{"formula": "ZnTiN2", "sg": "P3m1", "xc": "rVV10", "hole effective mass (harmonic mean over directions) [m_e]": 0.420}